At the r2SCAN+rVV10//rev-vdW-DF2 level, H2 on Ir(111) in the presence of preadsorbed acac (3.1 ligands/nm²) (1.61 nm² cell, acac: acetylacetonate) (remark: the same calculation in rev-vdW-DF2 missed its lab check on clean surfaces; an adsorbed state may be short-lived; only a state on top of the layer, and a chemisorbed one may have been missed; it may split as it lands; the layer has a lower arrangement that the search missed; the search may have missed a lower arrangement of the layer) shows an adsorption energy (negative if bound) of -0.06 eV.